Computed values

When the gas-phase reaction Rh(C5Me5)(chd) + H2 → RhH(chd) + C5Me5H (chd: 1,3-cyclohexadiene) is calculated with transition-state theory on PBE0-D3(BJ) (remark: not checked against measurements; the saddle lies below the separated products; oxidative addition wasn't searched), the log10 of the rate per molecule in s⁻¹ under 100 Pa of the co-reactant (200 °C) is -15.8, the log10 of the rate per molecule in s⁻¹ under 100 Pa of the co-reactant (300 °C) is -11.7 and the log10 of the rate per molecule in s⁻¹ under 100 Pa of the co-reactant (400 °C) is -9.4.

We ran transition-state theory on CCSD(T)//PBE0-D3(BJ) on the gas-phase reaction TiCp(OMe)3 + NH3 → Ti(NH2)(OMe)3 + CpH (remark: not checked against measurements; the barrier from the reactants' complex may be much higher) and found that its log10 of the rate per molecule in s⁻¹ under 100 Pa of the co-reactant (200 °C) is -11.6, its log10 of the rate per molecule in s⁻¹ under 100 Pa of the co-reactant (300 °C) is -9.1 and its log10 of the rate per molecule in s⁻¹ under 100 Pa of the co-reactant (400 °C) is -7.3.

When the gas-phase reaction CaCp2 + H2O → CaCp(OH) + CpH is calculated with transition-state theory on ωB97M-V//PBE0-D3(BJ) (remark: not checked against measurements; the saddle lies below the separated products; the barrier from the reactants' complex may be much higher), the log10 of the rate per molecule in s⁻¹ under 100 Pa of the co-reactant (200 °C) is 0.3, the log10 of the rate per molecule in s⁻¹ under 100 Pa of the co-reactant (300 °C) is 0.8 and the log10 of the rate per molecule in s⁻¹ under 100 Pa of the co-reactant (400 °C) is 1.2.

When the gas-phase reaction Ge2H6 + H2O → GeH3(OH) + GeH4 is calculated with transition-state theory on ωB97M(2)//PBE0-D3(BJ) (remark: not checked against measurements; the barrier from the reactants' complex may be much higher), the log10 of the rate per molecule in s⁻¹ under 100 Pa of the co-reactant (200 °C) is -18.3, the log10 of the rate per molecule in s⁻¹ under 100 Pa of the co-reactant (300 °C) is -14.5 and the log10 of the rate per molecule in s⁻¹ under 100 Pa of the co-reactant (400 °C) is -11.8.

When the gas-phase reaction CrO2Cl2 + NH3 → CrO2Cl(NH2) + HCl is calculated with transition-state theory on PBE0-D3(BJ) (remark: not checked against measurements; the barrier from the reactants' complex may be much higher), the log10 of the rate per molecule in s⁻¹ under 100 Pa of the co-reactant (200 °C) is -4.7, the log10 of the rate per molecule in s⁻¹ under 100 Pa of the co-reactant (300 °C) is -3.3 and the log10 of the rate per molecule in s⁻¹ under 100 Pa of the co-reactant (400 °C) is -2.4.

When the gas-phase reaction ReO3Me + NH3 → ReO3(NH2) + CH4 is calculated with transition-state theory on ωB97M-V//PBE0-D3(BJ) (remark: not checked against measurements; the barrier from the reactants' complex may be much higher), the log10 of the rate per molecule in s⁻¹ under 100 Pa of the co-reactant (200 °C) is -17.0, the log10 of the rate per molecule in s⁻¹ under 100 Pa of the co-reactant (300 °C) is -13.5 and the log10 of the rate per molecule in s⁻¹ under 100 Pa of the co-reactant (400 °C) is -11.1.

We ran transition-state theory on PBE0-D3(BJ) on the gas-phase reaction LaI3 + H2O → LaI2(OH) + HI (remark: not checked against measurements; the saddle lies below the separated products; the reactants first form a complex; the barrier from the reactants' complex may be much higher) and found that its log10 of the rate per molecule in s⁻¹ under 100 Pa of the co-reactant (200 °C) is 3.6, its log10 of the rate per molecule in s⁻¹ under 100 Pa of the co-reactant (300 °C) is 3.8 and its log10 of the rate per molecule in s⁻¹ under 100 Pa of the co-reactant (400 °C) is 3.9.

When the gas-phase reaction MoOBr3 + H2 → Mo(O)HBr2 + HBr is calculated with transition-state theory on CCSD(T)//PBE0-D3(BJ) (remark: not checked against measurements), the log10 of the rate per molecule in s⁻¹ under 100 Pa of the co-reactant (200 °C) is -7.4, the log10 of the rate per molecule in s⁻¹ under 100 Pa of the co-reactant (300 °C) is -5.3 and the log10 of the rate per molecule in s⁻¹ under 100 Pa of the co-reactant (400 °C) is -3.9.

When the gas-phase reaction Zn(OtBu)2 + H2O → Zn(OH)(OtBu) + tBuOH is calculated with transition-state theory on PBE0-D3(BJ) (remark: not checked against measurements; the saddle lies below the separated products; the reactants first form a complex; the barrier from the reactants' complex may be much higher), the log10 of the rate per molecule in s⁻¹ under 100 Pa of the co-reactant (200 °C) is 4.7, the log10 of the rate per molecule in s⁻¹ under 100 Pa of the co-reactant (300 °C) is 4.2 and the log10 of the rate per molecule in s⁻¹ under 100 Pa of the co-reactant (400 °C) is 3.8.

We ran transition-state theory on PBE0-D3(BJ) on the gas-phase reaction WOF4 + H2 → W(O)HF3 + HF (remark: not checked against measurements) and found that its log10 of the rate per molecule in s⁻¹ under 100 Pa of the co-reactant (200 °C) is -12.9, its log10 of the rate per molecule in s⁻¹ under 100 Pa of the co-reactant (300 °C) is -9.9 and its log10 of the rate per molecule in s⁻¹ under 100 Pa of the co-reactant (400 °C) is -7.8.

When the gas-phase reaction Sc(OiPr)3 + NH3 → Sc(NH2)(OiPr)2 + iPrOH is calculated with transition-state theory on ωB97M(2)//PBE0-D3(BJ) (remark: not checked against measurements; the saddle lies below the separated products; the reactants first form a complex; the barrier from the reactants' complex may be much higher), the log10 of the rate per molecule in s⁻¹ under 100 Pa of the co-reactant (200 °C) is -0.3, the log10 of the rate per molecule in s⁻¹ under 100 Pa of the co-reactant (300 °C) is 1.3 and the log10 of the rate per molecule in s⁻¹ under 100 Pa of the co-reactant (400 °C) is 2.4.

We ran transition-state theory on CCSD(T)//PBE0-D3(BJ) on the gas-phase reaction Sn(iPr)(NMe2)3 + NH3 → Sn(NH2)(NMe2)3 + C3H8 (remark: not checked against measurements; the barrier from the reactants' complex may be much higher) and found that its log10 of the rate per molecule in s⁻¹ under 100 Pa of the co-reactant (200 °C) is -17.1, its log10 of the rate per molecule in s⁻¹ under 100 Pa of the co-reactant (300 °C) is -13.6 and its log10 of the rate per molecule in s⁻¹ under 100 Pa of the co-reactant (400 °C) is -11.1.

We ran transition-state theory on PBE0-D3(BJ) on the gas-phase reaction Si2Cl6 + HF → Si(SiCl3)FCl2 + HCl (remark: not checked against measurements; the barrier from the reactants' complex may be much higher) and found that its log10 of the rate per molecule in s⁻¹ under 100 Pa of the co-reactant (200 °C) is -7.5, its log10 of the rate per molecule in s⁻¹ under 100 Pa of the co-reactant (300 °C) is -5.6 and its log10 of the rate per molecule in s⁻¹ under 100 Pa of the co-reactant (400 °C) is -4.3.

We ran transition-state theory on ωB97M(2)//PBE0-D3(BJ) on the gas-phase reaction Ru(EtCp)Et(CO)2 + H2 → Ru(EtCp)H(CO)2 + C2H6 (remark: not checked against measurements; oxidative addition wasn't searched) and found that its log10 of the rate per molecule in s⁻¹ under 100 Pa of the co-reactant (200 °C) is -18.6, its log10 of the rate per molecule in s⁻¹ under 100 Pa of the co-reactant (300 °C) is -14.6 and its log10 of the rate per molecule in s⁻¹ under 100 Pa of the co-reactant (400 °C) is -11.8.

We ran transition-state theory on r2SCAN-D4//PBE0-D3(BJ) on the gas-phase reaction Si(NCO)4 + H2O → Si(NCO)3(OH) + HNCO (remark: not checked against measurements; the barrier from the reactants' complex may be much higher) and found that its log10 of the rate per molecule in s⁻¹ under 100 Pa of the co-reactant (200 °C) is -8.6, its log10 of the rate per molecule in s⁻¹ under 100 Pa of the co-reactant (300 °C) is -6.7 and its log10 of the rate per molecule in s⁻¹ under 100 Pa of the co-reactant (400 °C) is -5.3.

When the gas-phase reaction BMe3 + NH3 → BMe2(NH2) + CH4 is calculated with transition-state theory on ωB97M(2)//PBE0-D3(BJ) (remark: not checked against measurements; the barrier from the reactants' complex may be much higher), the log10 of the rate per molecule in s⁻¹ under 100 Pa of the co-reactant (200 °C) is -9.3, the log10 of the rate per molecule in s⁻¹ under 100 Pa of the co-reactant (300 °C) is -7.3 and the log10 of the rate per molecule in s⁻¹ under 100 Pa of the co-reactant (400 °C) is -5.8.